Simulation summary

formula  system  method  remark  E_B(Mo 3d5/2) (E_F = 0, calibrated to one experimental line) [eV]  Mo 3d5/2 binding energy shift relative to the substrate peak [eV]  Mo 3d5/2 core-level shift excluding final-state screening, relative to the same line of the substrate [eV]  final-state relaxation term in BE(Mo 3d5/2) − BE(substrate Mo 3d5/2) [eV]
pristine Mo(110)  surface Mo atom (bonded to 10 Mo, and to O of the adsorbate; 0.1 Å above the adsorbate-free surface's top heavy atom; one of 3 alike) beside the adsorbed product of the step OH* → O* + H* (earlier: OH is adsorbed alone), adsorbed at a surface density of 0.89 × 10¹⁴ per cm²  r2SCAN ΔSCF on r2SCAN+rVV10 geometries  the product may have lower forms  228.01  0.11  0.26  -0.15